Formula & Symmetry & Case & Theory & Remark & Result \\
\hline
rhodium & Fm-3m, No. 225 & free-standing 0.76 nm thick (100) film, 4 atomic layers & r2SCAN & this method missed its lab check on elements' work functions; magnetic here, unlike the bulk, perhaps spuriously & workfunction ϕ 5.03 eV \\
NH adlayer on the Si-terminated TaSi2 (10-12) facet & - & 1.53 nm² cell & rev-vdW-DF2 & the surface itself rearranges & WF at 17.7 per nm² 4.32 eV; average net Bader charge on each adsorbate at 17.7 nm^-2 -1.41 e \\
(110) facet of RhAl, Al/Rh-terminated, with adsorbed CH3CH(CH2)CH3 & - & 1.01 nm² cell & rev-vdW-DF2 & a forced packing, past saturation & WF at 6.9 per nm² 4.08 eV; average net Bader charge on each adsorbate at 6.9 nm^-2 -0.49 e \\
layer of CH3 adsorbed on the silicon-terminated (10-11) face of hexagonal-phase MoSi2 & - & 1.07 nm² cell & rev-vdW-DF2 & the surface itself rearranges; at best metastable in rev-vdW-DF2; may be far too high, as forms that rebuild the surface were set aside & WF at 13.1 per nm² 3.65 eV; average net Bader charge on each adsorbate at 13.1 nm^-2 -0.68 e \\
titanium disilicide & Fddd, No. 70 & free-standing 0.41 nm thick (010) film, with a the shortest axis and c the longest, 6 atomic layers, both faces Si-terminated and cut 0.72 Å above the next Ti layer & r2SCAN & this method missed its lab check on elements' work functions; partly reconstructed from the ideal cut & workfunction ϕ 4.41 eV \\
adlayer of acac on Ni-terminated δ-Ni2Si(100) (axes b < a < c) & - & 1.05 nm² cell, acac: acetylacetonate & rev-vdW-DF2 & a forced packing, past saturation & WF at 4.8 per nm² 4.36 eV; average net Bader charge on each adsorbate at 4.8 nm^-2 -0.68 e \\
pseudomorphic Pd on Mo(100) & - & 2 monolayers & r2SCAN+rVV10 & the slab's magnetism may be an artefact & electronic work function (EWF) 4.59 eV; minimum interatomic distance between the first monolayer and substrate Mo 2.63 angstrom; net Bader charge per atom of the first layer -0.42 e; absolute Hirshfeld spin moment per atom of the top layer 0.01 Bohr magnetons; top-layer ε_d relative to E_F -1.73 eV \\
CN* on Si-terminated PtSi(011) (axis setting b < a < c) & - & 1.58 nm² cell & rev-vdW-DF2 & the surface itself rearranges; at best metastable in rev-vdW-DF2; a forced packing, past saturation; may be far too high, as forms that rebuild the surface were set aside & WF at 11.4 per nm² 9.06 eV; average net Bader charge on each adsorbate at 11.4 nm^-2 -0.58 e \\
one Cr atom on free-standing graphene with a trivacancy & - & where it lands, in a periodic sheet of 69 atoms & r2SCAN+rVV10 & - & work function of the atom-bearing side 4.45 eV \\
initially bare NiSi(010), in the setting Pnma, whose b is the shortest axis, after adsorbing 0.9 F per nm² & - & 1.13 nm² cell & rev-vdW-DF2//r2SCAN+rVV10 & a rebuilt layer, which a real surface needn't reach; the starting surface has a lower form & electronic work function 5.04 eV; shift in work function (ΔΦ) caused by the surface modification 0.17 eV \\
tungsten & Im-3m, No. 229 & free-standing 1.19 nm diameter [111] nanowire, 19 atoms per repeat & r2SCAN & this method missed its lab check on elements' work functions & workfunction ϕ 4.60 eV \\
an adlayer of atomic N on Ru/Si-terminated CsCl-type RuSi(110) & - & 0.97 nm² cell & rev-vdW-DF2 & the surface itself rearranges & WF at 14.4 per nm² 5.85 eV; average net Bader charge on each adsorbate at 14.4 nm^-2 -1.68 e; WF at 16.5 per nm² 5.88 eV; average net Bader charge on each adsorbate at 16.5 nm^-2 -1.67 e \\